First-principles data

Compound & Case & Functional & Remark & ⁶⁷Zn C_Q [MHz] \\
\hline
amorphous InGaZnO4 & Zn atom (bonded to 3 O and 1 H; to 4 O without the defect; 1.75 Å from the defect) at an O vacancy holding one H (charge +1; as H on metal; the missing O was bonded to 2 Ga and 1 Zn; nearest metals Ga at 1.8 Å, Zn at 1.8 Å, Ga at 2.9 Å, Zn at 3.8 Å and Ga at 3.9 Å) & LAK on r²SCAN geometries & such values missed their lab check; a learned potential made the glass & -26.3 \\